{"compound": "HfO₂, polar orthorhombic phase (Pca21)", "system": "film orientation (111), biaxial strain -3%, switching mode uniform, path via Pbcm with O through the cation planes", "method": "r²SCAN+rVV10", "mean travel of the anions relative to the cations [Å]": 0.639, "effective charge of an anion over its travel [e]": -2.04}
{"compound": "Sc-doped polar orthorhombic ZrO₂ (Pca2₁) with Sc on 6.25% of cation sites and charge-compensating vacancies on 1.56% of O sites", "system": "Zr₃₀Sc₂O₆₃ SQS (one configuration), (001) film strained biaxially by -3%, collective polarization reversal, anions crossing the cation planes, Pbcm-mediated", "method": "r²SCAN+rVV10", "mean travel of the anions relative to the cations [Å]": 0.692, "effective charge of an anion over its travel [e]": -1.92}
{"compound": "polar orthorhombic (Pca21) HfO2 with Ti on 6.25% of the cation sites", "system": "(111) film at -1% biaxial strain, one quasi-random Hf30Ti2O64 cell, uniform polarization reversal with oxygen crossing the cation planes, through Pbcm", "method": "r²SCAN+rVV10", "mean travel of the anions relative to the cations [Å]": 0.669, "effective charge of an anion over its travel [e]": -2.04}
{"compound": "Pca2_1 HfO₂:Sn with 3.12% Sn on the cation sublattice and 1.56% uncompensated O vacancies on the O sublattice", "system": "zero stress, single Hf₃₁SnO₆₃ SQS, homogeneous polarization switching via Pbcm, O ions crossing the cation planes", "method": "r²SCAN+rVV10", "mean travel of the anions relative to the cations [Å]": 0.682, "effective charge of an anion over its travel [e]": -2.08}
{"compound": "polar orthorhombic (Pca21) HfO2 with Al on 12.5% of the cation sites and compensating vacancies on 3.12% of the O sites, with the dopants filling adjacent cation planes in turn, normal to the polar phase's b axis", "system": "stress-free, Hf28Al4O62 cell, uniform polarization reversal through the tetragonal structure", "method": "r²SCAN+rVV10", "remark": "the tetragonal structure is distorted", "mean travel of the anions relative to the cations [Å]": 0.454, "effective charge of an anion over its travel [e]": -1.95}
{"compound": "Mg-doped polar orthorhombic HfO₂ (Pca2₁) with Mg on 3.12% of cation sites and charge-compensating vacancies on 1.56% of O sites", "system": "(111) film, -3% biaxial strain, Hf₃₁MgO₆₃ SQS cell, homogeneous polarization switching with polar and spacer layers interchanged", "method": "r²SCAN+rVV10", "mean travel of the anions relative to the cations [Å]": 0.583, "effective charge of an anion over its travel [e]": -1.96}
{"compound": "HfO₂ in the polar orthorhombic Pca2₁ phase with Al on 6.25% of the cation sublattice, layered by filling adjacent cation planes ⊥ b in turn, and charge-compensating vacancies on 1.56% of O sites", "system": "uniform P → −P switching, polar ↔ spacer layer conversion, unstressed Hf₃₀Al₂O₆₃ cell", "method": "r²SCAN+rVV10", "mean travel of the anions relative to the cations [Å]": 0.480, "effective charge of an anion over its travel [e]": -1.94}
{"compound": "polar orthorhombic (Pca21) HfO2 with Y on 3.12% of the cation sites, Sc on 3.12% of the cation sites and compensating vacancies on 1.56% of the O sites", "system": "stress-free, one quasi-random Hf30YScO63 cell, uniform polarization reversal through the tetragonal structure", "method": "r²SCAN+rVV10", "mean travel of the anions relative to the cations [Å]": 0.542, "effective charge of an anion over its travel [e]": -1.94}
{"compound": "polar orthorhombic (Pca21) HfO2 with Al on 6.25% of the cation sites and compensating vacancies on 1.56% of the O sites", "system": "stress-free, one quasi-random Hf30Al2O63 cell, uniform polarization reversal with oxygen crossing the cation planes, through Pbcm", "method": "r²SCAN+rVV10", "mean travel of the anions relative to the cations [Å]": 0.743, "effective charge of an anion over its travel [e]": -2.03}
{"compound": "polar orthorhombic (Pca21) Hf0.5Zr0.5O2 with Al on 6.25% of the cation sites and Ta on 6.25% of the cation sites", "system": "stress-free, one quasi-random Hf14Zr14Al2Ta2O64 cell, uniform polarization reversal with oxygen crossing the cation planes, through Pbcm", "method": "r²SCAN+rVV10", "mean travel of the anions relative to the cations [Å]": 0.755, "effective charge of an anion over its travel [e]": -2.03}
{"compound": "Be-doped polar orthorhombic HfO₂ (Pca2₁) with Be on 6.25% of cation sites and charge-compensating vacancies on 3.12% of O sites", "system": "zero stress, single Hf₃₀Be₂O₆₂ SQS, homogeneous polarization switching via Pbcm, O ions crossing the cation planes", "method": "r²SCAN+rVV10", "mean travel of the anions relative to the cations [Å]": 0.744, "effective charge of an anion over its travel [e]": -2.00}
{"compound": "Mg-doped polar orthorhombic ZrO₂ (Pca2₁) with Mg on 9.38% of cation sites and charge-compensating vacancies on 4.69% of O sites", "system": "0 GPa, one Zr₂₉Mg₃O₆₁ quasirandom supercell, spatially uniform +P to −P switching, tetragonal pathway", "method": "r²SCAN+rVV10", "remark": "a more distorted form of the stress-free polar phase is lower", "mean travel of the anions relative to the cations [Å]": 0.431, "effective charge of an anion over its travel [e]": -2.01}